{"compound": "Y2Co2In", "space_group": "Immm", "method": "DFT (r2SCAN)", "hyperbolic bandwidth [eV]": 0.00, "average interband contribution to Im(ε) in the 800–2500 nm range": 36}
{"compound": "Sr5ZnGa2", "space_group": "I4/mcm", "method": "DFT (r2SCAN)", "atomic volume [A^3/atom]": 35.8}
{"compound": "BaMg2Ga4", "space_group": "Immm", "method": "DFT (r2SCAN)", "NN Ga–Ga separation [Å]": 2.51, "nearest-neighbour Mg–Ga distance [Å]": 2.72, "nearest-neighbour Ba–Ga distance [Å]": 3.40}
{"compound": "ordered Cs0.5K1.5CuAs", "space_group": "Pm", "method": "r2SCAN+rVV10", "ΔE_hull [meV/atom]": 16, "crystal binding energy relative to isolated atoms [eV atom⁻¹]": 2.67, "ρ_calc [g/cm3]": 3.80}